Calculated properties

At the HSE06 on r²SCAN geometries level, a Zn atom (bonded to 4 O; 2.99 Å from the defect) at an O vacancy with two H 3.6 and 3.9 Å away (charge +2; as one H on metal and a hydroxyl; the missing O was bonded to 1 In and 3 Zn; the metals nearest to the vacant site are Zn at 1.7 Å, Zn at 2.2 Å, Zn at 2.2 Å, In at 2.5 Å and Zn at 3.0 Å) in amorphous In-Ga-Zn oxide (In:Ga:Zn = 2:1:3) (remark: such values missed their lab check; a learned potential made the glass; the sign means little, as η is near 1) shows a ⁶⁷Zn quadrupolar coupling constant C_Q of -18.7 MHz.
At the CCSD(T)//ωB97X-D3(BJ) level, the reaction C$_{6}$F$_{6}$(g) + e⁻ → C$_{6}$F$_{5}$⁺(g) + F⁻(g) + e⁻ (parent molecule: hexafluorobenzene) (remark: not checked against measurements; a ground state's spin is unsure) shows a 0 K thermochemical threshold energy of 11.68 eV.
At the PBEsol on HSE06 geometries level, Si on Hf's site next to a vacancy of Hf in HfSiO4 (space group I41/amd) (charge -1, spin 1/2, about C1 symmetry, nucleus: Hf with 8 O at 2.10 to 2.26 Å, 4.55 Å from the atom with the most spin) (remark: the isotropic part lacks core polarization) shows a Hf-177 isotropic HFCC of -1.23 MHz and a ¹⁷⁷Hf anisotropic hyperfine parameter b (A∥ = a + 2b) of -0.07 MHz.
At the optB88-vdW//rev-vdW-DF2 level, the reaction Ti(C6H6)2(g) + SiH3CH3(g) → TiSi(s) + 19/9 C6H6(g) + 2 H2(g) + 1/3 CH4(g) (remark: this method missed its lab check, putting depositions too far uphill) shows an electronic energy change of the reaction, ΔE of -1.09 eV, a ΔG$_{rxn}$ (200 °C, each gas at 1 bar) of -2.51 eV, a ΔG$_{rxn}$ (300 °C, each gas at 1 bar) of -2.78 eV and a ΔG$_{rxn}$ (400 °C, each gas at 1 bar) of -3.05 eV.
At the HISS level, an Si2=N• dangling bond near the Si$_{3}$N$_{4}$/polar GaN interfaces (5.3 Å into amorphous Si$_{3}$N$_{4}$ from interface 1 (Ga face, (0001), of GaN)) (remark: one site in one model; shallow levels aren't counted) shows a most stable defect charge state with the Fermi energy at the valence-band maximum of GaN of 1 e and a q (E$_{F}$ at GaN CBM) of -1 e.
At the DFT-HSE06 level, Ca at the Hf position (CaHf) in monoclinic hafnium dioxide (space group P2$_{1}$/c, no. 14) (charge -1, spin 1/2, about C1 symmetry, nucleus: Hf with 7 O at 2.04 to 2.22 Å, 2.2 Å from the atom with the most spin) (remark: this charge is never the stable one) shows a site spin magnetisation (Voronoi-cell integration) of -0.011 electrons, a PAW-sphere p spin population of the atom of -0.001 electrons and a d-orbital spin population in the atom's PAW sphere of -0.012 electrons.
At the r²SCAN on r²SCAN+rVV10 geometries level, a surface O atom (bonded to H and Zn, and to Sn of the adsorbate; donating an H bond to O; 0.1 Å below the adsorbate-free surface's top heavy atom; one of 2 alike) beside the adsorbed product of the step O-H* + Sn(NMe2)4 → O-Sn(NMe2)3* + HNMe2 on hydroxylated wurtzite ZnO(10-10), with 3.0 terminal OH, 3.0 bridging OH and 3.0 H2O per nm² (coverage 0.75 per nm²) (remark: the product may have lower forms) shows a net Bader charge of the oxygen atom in the ground state of -1.30 e, a QTAIM charge of O in the presence of the core hole, including the hole's charge of -0.83 e and an initial-state O 1s CLS range over like atoms (max − min) of 0.09 eV.
According to DFT (LDA), the antipolar Pbca phase of Hf$_{0.5}$Zr$_{0.5}$O$_{2}$ with 12.5% Ce substitution on the cation sublattice (ε$_{xx}$ = ε$_{yy}$ = 0% referred to the polar phase's (111) plane, this phase's own lowest-energy orientation, one SQS realization, Hf$_{14}$Zr$_{14}$Ce$_{4}$O$_{64}$) (remark: not checked against measurements) has a computed band gap (counting any defect levels) of 2.17 eV.
At the DFT-r2SCAN level, one boron atom introduced into the amorphous TaN structure (in one cell, at the highest saddle of the easiest endless path, with nearby atoms N 2.02, N 2.09, Ta 2.14, Ta 2.20, Ta 2.21, Ta 2.36, Ta 2.43 Å away, without zero-point energy) (remark: not checked against measurements; for H in metallic glasses such barriers are mostly above the measured ones; a learned potential made the glass) shows an apparent activation energy of permeation per atom, α-rhombohedral B reference of 2.41 eV.
According to DFT-r2SCAN, an O atom (bonded to 1 In and 2 Zn; 3.52 Å from the defect) at an O vacancy (charge 0; the missing O was bonded to 1 In and 2 Zn; nearest metals In at 1.2 Å, Zn at 1.8 Å, Zn at 1.8 Å, In at 3.4 Å and Zn at 3.5 Å) in amorphous In-Zn-O with In:Zn = 1:1 (remark: not checked against measurements; a learned potential made the glass; with the core hole its sign may differ) has an O 1s binding energy shift without final-state effects, relative to the O average in the defect-free film of -0.25 eV and a ΔE$_{B}$(O 1s, initial state) with respect to the same site in the defect-free cell of -0.04 eV.
At the DFT-HSE06 level, S at the C position next to interstitial C ($\mathrm{S_{C}}$–$\mathrm{C_{i}}$) in 4H-silicon carbide (space group P6$_{3}$mc, no. 186) (4H polytype, charge +1, spin 1/2, on the hexagonal site of C, about C1 symmetry, nucleus: Si with 4 C at 1.73 to 1.89 Å, 1.73 Å from the atom with the most spin) shows a site spin magnetisation (Voronoi-cell integration) of 0.020 electrons, an atomic s spin population ρ$_{s}$ (PAW sphere) of -0.003 electrons, a PAW-sphere p spin population of the atom of -0.008 electrons and a d-orbital spin population in the atom's PAW sphere of 0.016 electrons.
According to r²SCAN+rVV10, one He atom on a free-standing trigonal prismatic (1H) MoTe$_{2}$ monolayer with one top-plane Te atom removed has a ΔE$_{ZPE}$ from the free gas to the transition state for permeation of 0.079 eV.
At the DFT-r2SCAN level, a vacancy of Te next to a vacancy of Te in zinc-blende CdTe (space group F-43m) (in its lowest form at each charge) (remark: not checked against measurements) shows a (2+/0) CTL above the VBM of 0.76 eV, a pressure coefficient of the energy separation from the VBM up to the (+2/0) level of -190 meV/GPa and a d[E$_{C}$ − ε(+2/0)]/dP of 270 meV/GPa.
At the transition-state theory on r²SCAN+rVV10 level, the etch step (*O)SiF3 + HCl(g) → *OH + SiClF3(g) (HCl breaking the last Si-O back bond; once the site has reacted with 2 HF) on α-cristobalite SiO2(101) with 4.9 NH2 per nm² (1.63 nm² cell) (remark: this method missed its lab check on barriers; a higher saddle may lie on the way; the surface is metastable, as it has a lower form) shows a log10 of the reaction rate per free site in s⁻¹ from the gas phase at 1 Torr and 250 °C of -6.4 and a log10 of the reaction rate per free site in s⁻¹ from the gas phase at 1 Torr and 600 °C of -3.0.
According to harmonic transition-state theory on optB88-vdW//rev-vdW-DF2, the surface reaction C$_{2}$H$_{2}$(ads) → CHC(ads) + H(ads) on RhAl(110) (Al/Rh termination, Al precoverage 15.8 nm⁻²) (simulation cell of 1.01 nm² in the surface plane) (remark: the same calculation in rev-vdW-DF2 missed its lab check on clean surfaces' barriers; the surface itself rearranges) has a log10 of the forward rate coefficient in s⁻¹ at 200 °C of -3.0, a log10 of the forward rate coefficient in s⁻¹ at 300 °C of -0.2, a log10 of the forward rate coefficient in s⁻¹ at 400 °C of 1.8 and a log10 of the probability of reaction per surface impingement from the gas at 300 °C of -0.2.
According to rev-vdW-DF2, the reaction SiH4* → SiH3* + H* on Ru(0001) precovered with 6.9 Cl per nm² (1.02 nm² cell) (remark: this method missed its lab check on clean surfaces' barriers; any barrier to entering the layer is left out) has an E$_{a}$,app (from the gas-phase reactant) of -0.92 eV.
According to DFT-r2SCAN, SnS-structured monolayer SnGeSSe with Ge and S uppermost and Sn and Se lowermost (diagonal-displacement phase, variable-cell relaxed) (remark: not checked against measurements) has a total energy minus that of the polar form of 112.88 meV per 4-atom cell.
According to PBEsol on r²SCAN geometries, Y at an Ta site in a-Ta$_{40}$W$_{35}$Si$_{25}$ (averaged over sites) (remark: not checked against measurements; a learned potential made the glass; only 2 sites gave a value) has an E$_{sub}$ with μ_Y and μ_Ta set to the bulk elements of 1.22 eV.
At the r²SCAN+rVV10 level, zinc-doped tetragonal Hf$_{0.5}$Zr$_{0.5}$O$_{2}$ (space group P42/nmc) with Zn on 3.12% of its cation sites and compensating vacancies on 1.56% of its O sites (ε$_{xx}$ = ε$_{yy}$ = +2% referred to the polar phase's (001) plane, this phase's own lowest-energy orientation, one SQS realization, Zr$_{16}$Hf$_{15}$ZnO$_{63}$) (remark: this method missed its lab check; the tetragonal cell is distorted, and is tetragonal only on average) shows a relative energy with respect to the ferroelectric Pca2_1 film of 36.7 meV per formula unit.
According to DFT-HSE06, a substitutional Ge impurity next to a substitutional Mg impurity (GeC–MgC) in carbon (C) (space group Fd$\bar{3}$m, no. 227) (charge -1, spin 1/2, about Cs symmetry, nucleus: C with 4 C at 1.52 to 1.55 Å, 4.27 Å from the atom with the most spin) has an A$_{iso}$(¹³C) of 20.0 MHz, a b(¹³C) (where A∥ = a + 2b) of 1.21 MHz, a site spin magnetisation (Voronoi-cell integration) of 0.013 electrons, an atomic s spin population ρ$_{s}$ (PAW sphere) of 0.003 electrons and a PAW-sphere p spin population of the atom of 0.005 electrons.
According to rev-vdW-DF2, the reaction Al(CH3CH(CH2)CH3)2* → Al(CH3CH(CH2)CH3)* + CH3CH(CH2)CH3* on Al-terminated Ni2Al3(10-11) (remark: this method puts whole depositions too far uphill) has a reaction energy with each species adsorbed separately of -0.65 eV.
At the PBEsol on r²SCAN+rVV10 geometries level, a Pca2_1 Hf$_{0.5}$Zr$_{0.5}$O$_{2}$ (011) slab in vacuum (6 cation layers) (P$_{s}$ along c, interleaved Hf and Zr atomic layers, H⁺(ads) on the negative surface and OH⁻(ads) on the positive, 1 each per 37 Å² cell) (remark: not checked against measurements; the bare film is only metastable) shows an E(products) − E(reactants) per pair of charges put on the faces when the bare slab takes up H$_{2}$O of -2.994 eV.
At the rev-vdW-DF2 level, Co(tmeda)Cl adsorbed on Co/Si-terminated CoSi2(110) (tmeda: tetramethylethylenediamine) (remark: this method missed its lab check; some starts fell apart, so it may be short-lived) shows a ΔE$_{f}$ (vs. Co(s), CH$_{4}$(g), NH$_{3}$(g), HCl(g), H$_{2}$(g)) of 3.15 eV.
At the DFT-r2SCAN level, interstitial H near the interface of Si3N4 on Si(111) (0.6 Å into the amorphous Si3N4 from interface 1, bonded to 1 N at charge +1, bonded to 1 Si at charge -1) (remark: one site in one model; one charge is only metastable; the glass itself may hold the carrier; its rebonding leaves an atom further out short of a bond; the same calculation in HSE06 missed its lab check) shows a thermodynamic charge-state transition energy (0/-1) from the top of the silicon valence band of -0.09 eV.
According to harmonic transition-state theory on rev-vdW-DF2, the reaction CH3C(CH2)(CH3)NH2* → CH3C(CH)(CH3)NH2* + H* on W(110) (remark: this method missed its lab check on barriers) has a log10 of the forward rate coefficient in s⁻¹ at 200 °C of 9.3, a log10 of the forward rate coefficient in s⁻¹ at 300 °C of 10.0, a log10 of the forward rate coefficient in s⁻¹ at 400 °C of 10.5 and a log10 of the reverse rate constant in s⁻¹ at 300 °C, per site at unit coverages of 2.5.
At the HSE06-D3(BJ)//r²SCAN+rVV10 level, the reaction N-InMe(NH2)* + NH3 → N-In(NH2)2* + CH4 (co-reactant's ligand exchange; following N-H* + InMe3 → N-InMe2* + CH4 and then N-InMe2* + NH3 → N-InMe(NH2)* + CH4; the grafted In is bonded to one N and two NH2 of the surface) on NH$_{2}$/NH-terminated β-Si$_{3}$N$_{4}$(0001) (6.0 and 6.0 nm⁻², respectively) (periodic cell with a 1.50 nm² cross section) (remark: not checked against measurements) shows an energy of adsorption of the unreacted species (exothermic taken as negative) of -0.40 eV, an energy of the separated products relative to the separated reactants of -0.40 eV, a relative energy of the adsorbed product state before desorption (separated reactants = 0) of -0.59 eV and a desorption energy of the gas-phase product of 0.19 eV.
At the PBE0-D3(BJ)/SMD//B3LYP-D4 level, the cleavage of the Si-N bond in Si(NH$_{2}$)F$_{2}$-N(SiH$_{3}$)$_{2}$ (Si3N4 cluster model) by aqueous HF in the presence of HCl (3 extra explicit H2O, [preassociated etchant] = 1 M, associative mechanism) (remark: this method missed its lab check) shows a ΔG(separated reactants → adduct Int4) at 25 °C of -62.7 kJ/mol and a free energy of the product complex with respect to the isolated reactants at 25 °C of -79.7 kJ/mol.
According to PBEsol on HSE06 geometries, C on O's site next to interstitial H in bixbyite In2O3 (space group Ia-3) (charge 0, spin 1/2, about C1 symmetry, nucleus: In with 5 O at 2.15 to 2.26 Å, 1 C at 2.16 Å and 1 H at 2.41 Å, 2.16 Å from the atom with the most spin) (remark: this charge is never the stable one; the isotropic part lacks core polarization) has an isotropic hyperfine coupling constant a$_{iso}$ for ¹¹⁵In of -68.3 MHz and a ¹¹⁵In anisotropic HF coupling A$_{aniso}$ (A∥ = A$_{iso}$ + 2A_aniso) of 12.6 MHz.
According to a mean-field microkinetic model on optB88-vdW//rev-vdW-DF2 (worse than guessing on published processes), thermal ALD of TiSi2 on Si-terminated C49-TiSi2(021) (axes a < c < b) from Ti(CH3)2Cp2, then SiH3N(CH3)2 (doses: 10 Pa for 2 s then 100 Pa for 10 s, with 5 s purges) (remark: this model missed its lab check; the model has no sink for the precursor's carbon, so any that stays limits growth; no growth of TiSi2, with solid C favoured; that may be false, as this functional puts deposition too far uphill) has a net Si deposition per ALD cycle at 100 °C of 0.00 atoms/nm² and a net Ti deposition per ALD cycle at 100 °C of 0.00 atoms/nm².
According to r²SCAN+rVV10, a shorted capacitor of tetragonal (P4mm) PbTiO3 (001) between Fe(001) electrodes (17 cation planes thick, ending in TiO2, bcc Fe strained to fit the film, abrupt single-domain model, planes counted from the interface that the polarization points away from) (remark: not checked against measurements) has a mean cation Bader charge q$_{Bader}$ in cation plane 1 of 2.20 e, a mean cation Bader charge q$_{Bader}$ in cation plane 2 of 1.43 e, a mean cation Bader charge q$_{Bader}$ in cation plane 3 of 2.29 e, a mean cation Bader charge q$_{Bader}$ in cation plane 4 of 1.43 e, a mean cation Bader charge q$_{Bader}$ in cation plane 5 of 2.29 e and a mean cation Bader charge q$_{Bader}$ in cation plane 6 of 1.43 e.
At the HISS + transition-state theory with a kT/h prefactor level, near-interface V_O, amorphous Al$_{2}$O$_{3}$ on 1L MoS$_{2}$ (2.1 Å into the amorphous Al2O3 from interface 1, total charge +1, reaction: H in the O vacancy → the vacancy + H on a nearby anion) (remark: one path at one site in one model; an end point may not be fully relaxed; may include a change elsewhere in the stack; not checked against measurements) shows a log10 k$_{f}$ (k$_{f}$ in s⁻¹, ZPE-corrected) at 125 °C of -18.5, a log10 k$_{f}$ (k$_{f}$ in s⁻¹, ZPE-corrected) at 400 °C of -5.5, a log10 of the reverse-reaction rate per second with zero-point vibrational energy correction, 125 °C of -6.4 and a log10 of the reverse-reaction rate per second with zero-point vibrational energy correction, 400 °C of 1.7.
At the rev-vdW-DF2 level, the dissociation of adsorbed SiCl$_{3}$I into adsorbed SiCl$_{2}$I and Cl on Mo/Si-terminated tetragonal MoSi$_{2}$(110) (remark: the barrier may be too low, as DFT didn't follow the whole path) shows a length of the breaking Si-Cl bond in the transition state of 3.90 Å, a modulus of the imaginary harmonic frequency of the transition structure on a rigid slab of 32 1/cm, a total net Bader charge of the adsorbed species in the TS geometry of -1.01 e and a change in forward activation energy on including zero-point energy of 0.00 eV.